PET-OMAD-S+D3(BJ) (machine-learned potential) predicts that ZrSn2S2Se4 in C2/m (remark: without LO-TO splitting) has a highest Γ-point phonon frequency of 305 cm^-1.
PBEsol gives tetragonal Rb2MgGeTe4 in I-42m ((100) plane strained biaxially by +0.8%) (remark: without LO-TO splitting) a highest Γ-point phonon frequency of 258 cm^-1.
r2SCAN+D3(BJ) gives SnGeSSe3 in P3m1 (remark: without LO-TO splitting) a highest Γ-point phonon frequency of 338 cm^-1.
PBEsol predicts that monoclinic Li2Mg2TlGaO6 in C2 ((001) in-plane biaxial strain of +1.5%, no out-of-plane cell relaxation) (remark: without LO-TO splitting) has a highest Γ-point phonon frequency of 552 cm^-1.